- fluorite-type lanthanum dihydride, +3% biaxial strain in the (110) plane, other dimensions held: MS-PBEl density of states within about 0.2 eV of the Fermi level 0.322 states/eV per atom, mean Fermi velocity 5.117 10⁵ m/s, energy relative to the unstrained cell 11.73 meV/atom, mean in-plane stress, positive in tension 4.066 GPa
- AlClHgS [P3m1]: HSE06+D3 lowest optical phonon at the zone centre (negative if imaginary) 17.06 cm⁻¹